DFT results

1. Ba₂Mg₂As₂O (#139): DFT-HSE06 electron effective mass 0.22 m_e
2. ordered CuBS₁.₅Se₀.₅ (#5): mBJ electron effective mass 0.46 m_e
3. Ag₂HgSiSSe₃ (#8): DFT-r2SCAN electron effective mass 0.14 m_e
4. Na₂ZnSnTe₄ (#82): GAM electron effective mass 0.22 m_e